## Ta3NbV4O20 (No. 6)
PBE+U results
cell parameter a: 7.069 Å
b: 5.622 Å
lattice constant c: 12.07 Å
interaxial angle β in the conventional cell: 90.10 °